Compound, Space group, System, Functional, Remark, Result, observed
SrRhCoSi2, I-4m2, -, r2SCAN meta-GGA, -, lattice constant a 4.022 Å; lattice constant c 10.67 Å; density 5.881 g/cm³; mean distance to the nearest neighbour 2.502 Å; shortest distance between two atoms 2.324 Å, -
CaZn4Al2, I4/mmm, "neutral point defect N_i, periodic cell with 28 atoms", AM05, -, density of states within about 0.4 eV of the Fermi level 0.337 states/eV per atom, -
KNaPH, P3m1, "(11-20) surface, 7.4 Å film", HSE06 hybrid DFT, -, distance between the film's outermost nuclei 6.319 Å; shortest distance between two atoms 1.434 Å, -
BaSr2Ga2Si2, Immm, "(010) surface, 12.1 Å film", HSE06 hybrid DFT, -, work function 3.35 eV, -
Mg5Pd4Sn, P4/mmm, -, SevenNet-l3i5 (machine-learned potential), -, elastic constant C44 19.32 GPa; Poisson's ratio (Hill average) 0.419; longitudinal speed of sound in a polycrystal 4.007 km/s; transverse speed of sound in a polycrystal 1.496 km/s; elastic Debye temperature 194.1 K, -
In5Cl3I2, C2/m, "(010) surface, 4.8 Å film", r2SCAN meta-GGA, -, electron affinity 2.46 eV, -
orthorhombic perovskite BaPbO3, -, "point defect P_O (5-fold site), 1/18 substitution", r²SCAN+rVV10, -, net spin moment of the cell 1 μB; largest spin moment on one atom 0.544 μB, -
α-Li2IrO3, C2/m, "Bi substituting for Ir, 1 in 6", r2SCAN meta-GGA, -, lattice constant a 5.341 Å; lattice constant b 8.720 Å; lattice constant c 5.197 Å; mean distance from the doped site to its 6 nearest neighbours 2.157 Å; change in volume per atom 5.341 %, -
Ga2Al6N6AsP, Cm, -, r2SCAN meta-GGA, -, mean distance from As to its 4 nearest neighbours 2.292 Å; mean distance from P to its 4 nearest neighbours 2.253 Å, -
ScZr2In3, Cmmm, "(100) surface, 13.2 Å film", DFT (PBEsol), -, density of states within about 0.2 eV of the Fermi level 0.946 states/eV per atom, -
VGaO3, Cmcm, -, DFT (PBEsol), not the ground state, longitudinal speed of sound in a polycrystal 7.495 km/s; transverse speed of sound in a polycrystal 3.821 km/s; elastic Debye temperature 591.9 K, -
ScGe2TaO8, I-4, "point defect Mo_Ta, 1/4 substitution", SOGGA, -, net spin moment of the cell 0.998 μB; largest spin moment on one atom 0.798 μB, -
BaAu2SiS3Se, P1, -, r2SCAN meta-GGA, -, energy of formation -0.98 eV/atom, -
HfFe4Ge6, I-42m, -, PET-OMat-S (machine-learned potential), -, lowest optical phonon at the zone centre (negative if imaginary) 61.36 cm⁻¹, -
(010) BaTeI surface, Immm, 16.2 Å thick layer, HSE06 hybrid DFT, -, computed band gap 1.91 eV, -
delafossite YCuO2, R-3m, "point defect Sn_Y, 1/7 substitution", SCAN, -, net spin moment of the cell 1 μB; largest spin moment on one atom 0.287 μB, -
La3PbC, R-3m, "point defect In_Pb, 1/7 substitution", r2SCAN meta-GGA, -, lattice constant a 7.415 Å; lattice constant c 9.080 Å; mean distance from the doped site to its 12 nearest neighbours 3.694 Å; change in volume per atom 0.157 %, -
Ag3SF2, C2/m, "point defect P_S, 1/5 substitution", vdW-DF-C09, -, density of states within about 0.4 eV of the Fermi level 0.242 states/eV per atom, -
AgAlTe2, I-42d, "point defect Ti_Al, x_Ti = 25%", DFT (PBEsol), -, computed gap between filled and empty levels 0.000 eV, -
(010) NaAlSe2 surface, C2/c, 13.2 Å thick layer, DFT (PBEsol), -, electron affinity 3.24 eV, -
(001) beta-KBH4 surface, -, 6.5 Å thick layer, HSE06+BSE, -, binding energy of the lowest direct exciton 2.220 eV; energy of the lowest bright exciton 4.671 eV, -
Pt7Cu5, C2, "point defect Au_Pt (site 3 of 5), 1/21 substitution", HSE06 hybrid DFT, doubtful: it includes the strain energy of another functional's geometry, substitution energy 0.27 eV, -
Y2Zr2O7, C2/m, "N substituting for O (4-fold site), 1 in 21", TASK, -, net spin moment of the cell 0.991 μB; largest spin moment on one atom 0.587 μB, -
B3 BeS, -, "point defect Br_S, x_Br = 12.5%", SOGGA, -, computed widest gap near the Fermi level 1.852 eV; computed gap between filled and empty levels 0.000 eV, undoped BeS (F-43m): band gap 5.5 eV
Y8CSe3S4, R-3m, "neutral point defect C_S (site 2 of 2), periodic cell with 32 atoms", r2SCAN meta-GGA, -, density of states within about 0.4 eV of the Fermi level 0.308 states/eV per atom, -
Ca3HfPd4, P4/mmm, "neutral point defect V_Pd (8-fold site), periodic cell with 32 atoms", HSE06 hybrid DFT, doubtful, density of states within about 0.4 eV of the Fermi level 0.418 states/eV per atom, -
La2PdN2, I4/mmm, -, SevenNet-l3i5 (machine-learned potential), -, shear modulus (Hill average) 45.52 GPa; Young's modulus (Hill average) 120.7 GPa; elastic constant C11 178.7 GPa; elastic constant C12 91.89 GPa; elastic constant C13 57.58 GPa; elastic constant C33 274.8 GPa, -
(010) BaAu2SnS4 surface, I222, 3.8 Å thick layer, r2SCAN meta-GGA, -, ionization energy 5.96 eV, -
LaVOSe2, C2/m, -, HSE06 hybrid DFT, doubtful, computed band gap 0.72 eV, -
(010) YNiZn3 surface, P21/m, 4.0 Å thick layer, DFT-LDA, -, work function 3.71 eV, -
Cs3Ag2Cl3Br2, Fmmm, "point defect Se_Cl (next to 6 Cs), 1/9 substitution", HSE06 hybrid DFT, doubtful: the cell isn't fully relaxed, computed widest gap near the Fermi level 1.359 eV; computed gap between filled and empty levels 1.146 eV; net spin moment of the cell 1 μB; largest spin moment on one atom 0.881 μB, -
YbNi4B, P6/mmm, "Pd substituting for Ni (6-fold site), 1 in 24", MACE-MPA-0 (machine-learned potential), -, substitution energy -0.30 eV, -